Computed values

PBEsol predicts that Ir2ZnGa (Fm-3m) has an electron-phonon resistivity at room temperature along the direction of highest conductivity of 3.01 μΩ-cm, a ratio of the largest to the smallest principal resistivity of 1.00, a phonon-limited electrical resistivity at 77 K from the Ziman formula of 0.54 μΩ-cm, a relative temperature coefficient of the electron-phonon resistivity, d(ln ρ)/dT, at room temperature of 0.35 % per K, a Drude scattering time τ at room temperature of 35.1 fs and a DFT-PBEsol intraband plasma frequency of 6.80 eV.